First-principles data

Task: estimate the PBEsol+D3(BJ) result for Cs2P2S5O (Imm2).
Answer: mh* (harmonic average over directions) 1.155 m₀ and energy relative to the composition-weighted average of CsPS3 and CsPO3 in their Immm forms 4.816 meV per atom

Q: What does LDA (VWN) give for Ti2Rh2BiAs (P-4m2)?
A: The mh* (harmonic average over directions) is 0.591 m₀.

Q: What does GGA-PBEsol give for trigonal Pb4CdSnTe6 (P-3m1)?
A: The mh* (harmonic average over directions) is 0.146 m₀, the polycrystalline shear modulus in the Voigt-Reuss-Hill approximation is 21.09 GPa, the Hill Young's modulus EH is 55.03 GPa, the C11 is 73.50 GPa and the C12 is 30.58 GPa.

Q: What does GGA-PBEsol give for cubic LiTaRuPb (F-43m)?
A: The mh* (harmonic average over directions) is 0.607 m₀, the polycrystalline shear modulus in the Voigt-Reuss-Hill approximation is 61.97 GPa, the Hill Young's modulus EH is 164.9 GPa, the C11 is 220.8 GPa and the C12 is 132.6 GPa.

Task: estimate the r2SCAN+D4 result for tetragonal K2SCl4Br2 (I4/m).
Answer: mh* (harmonic average over directions) 1.505 m₀

Q: What does r²SCAN give for Be4ZnSe5 (R3m)?
A: The mh* (harmonic average over directions) is 0.473 m₀.

Task: estimate the rMGGAC result for NaPSe2 (R-3m) (remark: doubtful).
Answer: mh* (harmonic average over directions) 0.689 m₀

Task: estimate the AM05 result for monoclinic AgP3O6 (P2/m).
Answer: mh* (harmonic average over directions) 1.073 m₀